First-principles data

Na2TlAs (space group P21/m, No. 11), (010) slab, 11.3 Å thick film / optB86b-vdW (remark: doubtful: it includes the strain energy of another functional's geometry) / surface energy per unit area 0.47 J/m^2
MnNi5, thin film exposing the (10-10) face, ~7 Å thick ({11-20} of the parent hexagonal lattice), outermost Ni replaced by Pd / HISS / theoretical bandgap 0.00 eV
NaBaScSi2O7 (space group P21/m, No. 11) / DFT-r2SCAN / formation energy -3.20 eV per atom
Ga2Al3 (space group R-3m), Sn substituting for Al (next to 6 Al and 6 Ga), 1 in 21 / DFT-r2SCAN / substitution energy E_sub 0.84 eV
Ta2WCu (space group P4/mmm, No. 123), (110) slab, 4.6 Å thick film / HSE03 / density of states within about 0.2 eV of the Fermi energy 0.775 states/eV per atom
VWPd4 (space group P4/mmm, No. 123), (101) slab, 10.6 Å thick film / PET-OMat-S (machine-learned potential) / surface energy per unit area 1.97 J/m^2
TlGeSbBr6 (space group P312, No. 149), (11-20) slab, 10.7 Å thick film / N12 (remark: doubtful: it includes the strain energy of another functional's geometry) / surface energy per unit area 0.05 J/m^2
B20 NiSi (space group P213) / DFT-HSE06 / density of states within about 0.4 eV of the Fermi energy 0.237 states/eV per atom
Sc2Fe2CSn2 (space group C2/m, No. 12), (010) slab, 5.1 Å thick film / DFT-r2SCAN / mean nearest-neighbour (NN) spacing 2.155 Å / distance between the top and bottom atomic planes of the slab 3.605 Å / shortest interatomic contact 1.776 Å
Pb5S2Se3 (space group Immm, No. 71), v_Pb⁰ (next to 2 S and 4 Se), periodic cell with 30 atoms / DFT-r2SCAN / average nearest-neighbor outward relaxation at the defect site 0.088 Å / greatest distance moved by any host atom 0.159 Å
Sc4AuZnGa2 (space group R-3m, No. 166), v_Ga⁰, 32-atom supercell, referenced to the pure elements / DFT-HSE06 (remark: doubtful: it includes the strain energy of another functional's geometry) / ΔE_f 2.01 eV
TaTi3Si4 (space group Cmc21, No. 36) / DFT-HSE06 / density of states within about 0.4 eV of the Fermi energy 0.360 states/eV per atom / mixing enthalpy with respect to Pnma TiSi and Pnma TaSi -19.20 meV/atom